We ran LAK on r2SCAN geometries on an In atom (bonded to 6 O; 2.87 Å from the defect) at an O vacancy holding two H (charge +2; as one H on metal and a hydroxyl; the missing O was bonded to 4 In; nearest metals In at 2.2 Å, In at 2.2 Å, In at 2.5 Å, Zn at 3.0 Å and In at 3.1 Å) in In-Ga-Zn oxide (amorphous, 2:1:3 metal atomic ratio) (remark: such values missed their lab check, which had only other elements; a learned potential made the glass; includes a lasting rearrangement of the glass) and found that its ¹¹⁵In C_Q is 225 MHz.
We ran LAK on r2SCAN geometries on an In atom (bonded to 4 O; 2.79 Å from the defect) at interstitial H (charge -1; as a hydroxyl; nearest metals In at 2.4 Å, In at 2.7 Å, In at 2.8 Å, In at 2.8 Å and Zn at 3.2 Å) in non-crystalline In-Zn oxide of metal composition In:Zn = 5:1 (remark: such values missed their lab check, which had only other elements; a learned potential made the glass; it may ionize in a larger cell; metals trap two of the electrons, and in HSE06 such forms are almost never as stable as charge +1; includes a lasting rearrangement of the glass) and found that its ¹¹⁵In C_Q is 414 MHz.